MACE-MPA-0 (machine-learned potential) run on YAsO3 in R3m finished: volume = 18.0 Å³/atom
hybrid DFT (HSE06) run on MgCu2ZrTe4 in I-42m finished: volume = 30.5 Å³/atom
DFT (PBEsol) run on RbKO2 in C2/c finished: volume = 20.1 Å³/atom
DFT (r2SCAN) run on AlW4 in I4/m finished: volume = 15.6 Å³/atom
HSE06+D3(BJ) run on ZrTi2Se6 in R-3, +4.5% isotropic strain within the (0001) plane finished: volume = 22.9 Å³/atom
BEEF-vdW run on Tl2Pb2S3 in C2/m, +1% isotropic strain within the (001) plane finished: volume = 32.1 Å³/atom
DFT (r2SCAN) run on Nb3Fe2Pd in P4/mmm (remark: doubtful: the cells may be in different spin or electronic states, so their differences needn't come from the stated change) finished: volume = 15.2 Å³/atom
DFT (r2SCAN) run on CaMgZn2Al in I-4m2, -0.75% isotropic strain within the (001) plane finished: volume = 20.4 Å³/atom